With r²SCAN, we obtain for cubic InZnSc2 in Fm-3m a resistivity at 300 K of 28.5 μΩ cm.
With r²SCAN, we obtain for rhombohedral HfScP2 in R-3m a resistivity at 300 K of 17.2 μΩ cm.